Compound  Space group  System  Functional  Remark  Result
β-Ga$_{2}$O$_{3}$  C2/m, No. 12  V$_{\mathrm{Ga}}$–S$_{\mathrm{O}}$ complex, Ga site: 4-fold O coordination, mean distance 1.84 Å, O site: 3-fold Ga coordination, mean distance 1.91 Å, net moment 0 μB (q = -1) and 1 μB (q = -2), metastable geometry for q = -1  HISS  the same atoms are lower as another defect; a lower electronic state was found; one charge is never the lowest (negative U); one vibration describes it poorly; the host also self-traps holes; from an extrapolated curve; such barriers missed their lab check, and real ones can be far lower  Marcus barrier for hole capture in charge state -2 0.00 eV
amorphous indium-gallium oxide (1:5 In:Ga)  -  O atom (bonded to 1 In and 2 Ga at 1.88 to 2.10 Å), sample 3, generated by quenching, no defect introduced  LAK on r2SCAN geometries  such values missed their lab check; a learned potential made the glass  NQCC C_Q for ¹⁷O 6.39 MHz
one Cd atom on a free-standing octahedral (1T) HfS$_{2}$ monolayer missing one S atom from the upper face and a nearest S atom from the lower face  -  -  rev-vdW-DF2 on r2SCAN+rVV10 geometries  the same calculation in r2SCAN+rVV10 missed its lab check  adsorption energy at the most stable site, relative to the isolated atom (positive = bound) 0.94 eV; transition-state energy for penetration relative to the free atom 0.91 eV; ΔE at the most stable site, relative to an adatom on the defect-free sheet -0.76 eV; energy change from an adatom on the pristine sheet to the transition state for crossing the sheet 1.08 eV
a free-standing (101) film of 6 cation layers cut from tetragonal (P42/nmc) ZrO2  -  indexed on a 3.6 × 3.6 × 5.2 Å cell, bare, doped with 1 Ce for Zr per 45 Å² cell, dopants in the outermost cation layer  LDA on r2SCAN+rVV10 geometries  not checked against measurements  ΔE$_{sol}$ per Ce, C1 CeO$_{2}$ → m-ZrO$_{2}$ -0.686 eV per Ce; doping-induced change in the vacuum level difference (dopant-side surface minus opposite surface) -0.33 eV